When the neutral H_{i} defect in CuInGa4Se8 (P-42m, no. 111) (28 atoms per supercell, pure elements as reference) is calculated with SevenNet-l3i5 (machine-learned potential), the energy of formation is 0.47 eV.

When the neutral H_{i} defect in Ba2Au4Zn3Ga (P-4m2, no. 115) (30 atoms per supercell, pure elements as reference) is calculated with r2SCAN+SOC (remark: doubtful: it includes the strain energy of another functional's geometry), the energy of formation is 0.11 eV.

We ran LDA on a neutral Mg-on-Mo antisite in MgMo2Si2 (P4/mbm) (30-atom cell, from the pure elements) (remark: doubtful: it includes the strain energy of another functional's geometry) and found that its energy of formation is 1.84 eV.

When the neutral Ag_{In} defect in Pd2Au3AgIn3 (P-62m, no. 189) (27 atoms per supercell, pure elements as reference) is calculated with HSE06 (remark: doubtful: it includes the strain energy of another functional's geometry), the energy of formation is 0.24 eV.

We ran r2SCAN+SOC on a neutral Se-on-Ag antisite in YAgSeTe (Cmm2) (32-atom cell, from the pure elements) (remark: doubtful: it includes the strain energy of another functional's geometry) and found that its energy of formation is 1.07 eV.

We ran TM on the neutral Vac_{Pt} defect (next to 3 S and 3 Se) in SnPt3S4Se4 (Cm, no. 8) (36 atoms per supercell, pure elements as reference) (remark: doubtful: it includes the strain energy of another functional's geometry) and found that its energy of formation is 2.96 eV.

We ran PBEsol on the neutral Vac_{Cu} defect (site 2 of 3) in NiCu5Al6 (Cmmm, no. 65) (36 atoms per supercell, pure elements as reference) and found that its energy of formation is 0.09 eV.

We ran r2SCAN on the neutral Si_{Sn} defect in ordered Sn0.25Si0.75 (Pmmn, no. 59) (32-atom supercell, Sn-rich conditions) and found that its energy of formation is -0.27 eV.

When the neutral Vac_{Ge} defect (next to 1 C) in Ge3SiC (C2/m, no. 12) (30 atoms per supercell, pure elements as reference) is calculated with vdW-DF3-opt1 (remark: doubtful: it includes the strain energy of another functional's geometry), the energy of formation is 1.29 eV.

We ran r2SCAN on the neutral Vac_{H} defect in LiH2AsOF6 (Imma, no. 74) (44 atoms per supercell, pure elements as reference) and found that its energy of formation is 3.28 eV.

When the neutral Pd_{Ag} defect (site 1 of 3) in Pd2Ag5 (C2/m, no. 12) (28-atom supercell, Ag-rich conditions) is calculated with PBEsol, the energy of formation is 0.12 eV.

When a neutral Ge-on-V antisite in TaVGe (P4/nmm) (24-atom cell, from the pure elements) is calculated with PET-OMat-S (machine-learned potential), the energy of formation is 1.55 eV.